DFT results

* MgTiNi2 [Fm-3m], on the lattice of MgZrNi2: r2SCAN electronic DOS in a window of about ±0.2 eV centered on the Fermi energy 0.844 states/eV per atom, average Fermi velocity 3.874 10⁵ m/s, maximum spin magnetic moment on a single atom 0.000 μB, Drude ħω_p (rms average over x, y and z) 4.860 eV, ρ_0λ averaged over transport directions 8.640 10⁻¹⁶ Ω m²
* CoNi3Ag2 [P2/m]: AM05 electronic DOS in a window of about ±0.2 eV centered on the Fermi energy 1.274 states/eV per atom, degree of spin polarisation around E_F -73.03 %, maximum spin magnetic moment on a single atom 1.823 μB
* NbRh2Al3 [P4/mmm], +2% biaxial strain in the (001) plane, other dimensions held: OFR2 electronic DOS in a window of about ±0.2 eV centered on the Fermi energy 0.404 states/eV per atom, strain energy 13.83 meV atom⁻¹, ⟨σ_∥⟩ (tension positive) 7.909 GPa
* Zr4GaSnC2 [P-6m2]: PBEsol electronic DOS in a window of about ±0.2 eV centered on the Fermi energy 0.296 states/eV per atom, arithmetic mean of the Voigt and Reuss shear moduli 95.21 GPa, E_VRH 232.8 GPa, C11 270.5 GPa, C12 76.56 GPa, C13 79.81 GPa